Calculated properties

Within one-shot HSE06 on r2SCAN+rVV10 orbitals and geometries, a freestanding (101)-oriented Hf0.5Zr0.5O2 thin film 8 cation layers thick, cut from the ferroelectric orthorhombic Pca2_1 phase (polar axis c, Hf and Zr in alternate planes, with 1 H2O taken up on each face per 37 Å² cell) (remark: the same calculation in r2SCAN+rVV10 missed its lab check; includes the effect of the field from its faces' net charge; it may have no barrier to the lower form; only metastable) is found to have an E_ads per H2O on the clean slab (negative if exothermic) of -2.239 eV.
Within r2SCAN on r2SCAN+rVV10 geometries, a free-standing (001) slab of tetragonal (P42/nmc) HfO2 with 6 cation layers (indexed on a 3.6 × 3.6 × 5.2 Å cell, with 2 H2O taken up on each face per 25 Å² cell) (remark: the same calculation in r2SCAN+rVV10 missed its lab check; the film left that phase as it relaxed, and what it became depends on the search) is found to have an E_ads per H2O on the clean slab (negative if exothermic) of -1.549 eV.
a free-standing (100) slab of tetragonal (P42/nmc) ZrO2 with 8 cation layers (indexed on a 3.6 × 3.6 × 5.2 Å cell, with 1 NH3 taken up on each face per 37 Å² cell) was studied in r2SCAN+rVV10 (remark: not checked against measurements; it may have no barrier to the lower form; rough, as the bare film leaves this phase; only metastable), where its E_ads per NH3 on the clean slab (negative if exothermic) equals -0.783 eV.